Simulation summary

When FeCo6 (C2/m) is calculated with r2SCAN, the elastic modulus c46 is 27.6 GPa. We ran r2SCAN on La2Pd4ZnP3 (P-4m2) and found that its L* (CIELAB colour) is 71, its colour parameter a* is 5, its b* is 2 and its chroma C* is 5. When CaCu2Ga (R-3m) is calculated with r2SCAN, the plasma energy ħω_p is 6.35 eV, the root-mean-square Fermi velocity is 8.90 ×10⁵ m/s, the ρ0λ product is 11.5 ×10⁻¹⁶ Ω m², the minimum plasma frequency is 3.53 eV, the maximum plasma frequency is 7.36 eV and the ρλ along the most favorable axis is 8.89 ×10⁻¹⁶ Ω m². When Ba3Pt7Cu2 (R-3m) is calculated with r2SCAN, the average net Bader charge per Ba atom is 1.28 e, the average net Bader charge per Pt atom is -0.61 e and the average net Bader charge per Cu atom is 0.23 e.